Nb$_{2}$WO$_{5}$I$_{6}$ (space group #5), (60$\bar{1}$) face by r2SCAN+D4 -> surface formation energy 0.1 J m-2